Calculated properties

Cs12Cr5O16F7 in R3 by r2SCAN+U (remark: the magnetic order is undecided) -> maximum local magnetic moment 2.41 Bohr magnetons, spontaneous magnetization 0.04 T, min(E_non-FM) − EFM 0.0 meV per magnetic atom
EuB8O7N4 in P1 by r2SCAN (remark: the magnetic order is undecided) -> maximum local magnetic moment 6.75 Bohr magnetons, spontaneous magnetization 0.39 T, absolute spin polarisation at the Fermi level 84 %, min(E_non-FM) − EFM 0.0 meV per magnetic atom
Cr2IrN in P63/mmc by r2SCAN -> maximum local magnetic moment 2.12 Bohr magnetons, spontaneous magnetization 0.00 T, absolute spin polarisation at the Fermi level 0.0 %, min(E_non-FM) − EFM -302.8 meV per magnetic atom
CsF6V2 in P63/mmc by r2SCAN+U -> maximum local magnetic moment 1.89 Bohr magnetons, spontaneous magnetization 0.00 T, min(E_non-FM) − EFM -10.9 meV per magnetic atom
ThMn12-type Fe12Zr by r2SCAN -> maximum local magnetic moment 2.88 Bohr magnetons, spontaneous magnetization 2.10 T, absolute spin polarisation at the Fermi level 41 %, min(E_non-FM) − EFM 202 meV per magnetic atom
Mn2O8V3 in P63mc by r2SCAN+U -> maximum local magnetic moment 4.08 Bohr magnetons, spontaneous magnetization 1.06 T, min(E_non-FM) − EFM 5 meV per magnetic atom
KCu2F6 in Ima2 by r2SCAN -> maximum local magnetic moment 0.98 Bohr magnetons, spontaneous magnetization 0.00 T, absolute spin polarisation at the Fermi level 1 %, min(E_non-FM) − EFM -52.8 meV per magnetic atom
NiFeF6 in P21/c by r2SCAN+U -> maximum local magnetic moment 3.98 Bohr magnetons, spontaneous magnetization 0.00 T, min(E_non-FM) − EFM -34 meV per magnetic atom